First-principles data

| compound | case | method | remark | electric quadrupole coupling constant C_Q of the O-17 nucleus [MHz] |
|---|---|---|---|---|
| InGaZnO<sub>4</sub> (amorphous, low density, 5.24 g/cm³) | O atom (bonded to 2 In, 1 Ga and 1 Zn; 2.60 Å from the defect) at an O vacancy (charge +2; the missing O was bonded to 2 In and 2 Zn; nearest metals In at 2.4 Å, Zn at 2.4 Å, Zn at 2.5 Å, In at 2.7 Å and Ga at 3.4 Å) | LAK on r²SCAN geometries | such values missed their lab check; a learned potential made the glass | -1.78 |